First-principles data

When an O atom (bonded to 2 In, 1 Ga and 1 Zn; 2.74 Å from the defect) at an O vacancy (charge 0; the missing O was bonded to 2 In and 1 Ga; nearest metals In at 1.0 Å, In at 2.2 Å, Ga at 2.9 Å, Ga at 3.4 Å and Zn at 3.7 Å) in a-InGaZnO₄ cooled at a rate of 270 × 10¹² K/s is calculated with r²SCAN (remark: not checked against measurements; a learned potential made the glass; the structure isn't a minimum in HSE06; with the core hole its sign may differ), the initial-state ΔBE(O 1s) vs. the O mean in the defect-free film is 0.49 eV and the initial-state O 1s core-level shift (CLS) from the same atom's binding energy in the pristine structure is 0.05 eV.
When an O atom (bonded to 2 Ga and 1 Zn; 2.44 Å from the defect) at interstitial H (charge +1; as a hydroxyl; nearest metals Ga at 2.4 Å, Zn at 2.5 Å, Zn at 2.8 Å, Zn at 2.9 Å and Zn at 2.9 Å) in amorphous multicomponent oxide with In, Ga and Zn cations in a mole ratio of 1:3:2 is calculated with r²SCAN (remark: not checked against measurements; a learned potential made the glass; without the cell's charged background, about 0.2 eV higher per unit of positive charge; with the core hole its sign may differ), the initial-state ΔBE(O 1s) vs. the O mean in the defect-free film is 0.28 eV and the initial-state O 1s core-level shift (CLS) from the same atom's binding energy in the pristine structure is 0.18 eV.
When an O atom (bonded to 4 In; 3.42 Å from the defect) at an O vacancy (charge 0; the missing O was bonded to 3 In and 1 Ga; nearest metals In at 1.8 Å, Ga at 1.9 Å, In at 2.6 Å, In at 3.4 Å and In at 3.6 Å) in amorphous multicomponent oxide with In, Ga and Zn cations in a mole ratio of 2:1:1 is calculated with r²SCAN (remark: not checked against measurements; a learned potential made the glass; with the core hole its sign may differ), the initial-state ΔBE(O 1s) vs. the O mean in the defect-free film is -0.08 eV and the initial-state O 1s core-level shift (CLS) from the same atom's binding energy in the pristine structure is -0.02 eV.
When an O atom (bonded to 1 In and 2 Zn; 3.55 Å from the defect) at interstitial H (charge -1; as a hydroxyl; nearest metals In at 2.5 Å, In at 2.6 Å, Zn at 2.6 Å, Zn at 2.8 Å and In at 2.9 Å) in amorphous multicomponent oxide with In, Ga and Zn cations in a mole ratio of 1:1:2 is calculated with r²SCAN (remark: not checked against measurements; a learned potential made the glass; metals trap two of the electrons, and in HSE06 such forms are almost never as stable as charge +1; without the cell's charged background, about 0.2 eV higher per unit of positive charge; with the core hole its sign may differ), the initial-state ΔBE(O 1s) vs. the O mean in the defect-free film is -0.12 eV and the initial-state O 1s core-level shift (CLS) from the same atom's binding energy in the pristine structure is 0.05 eV.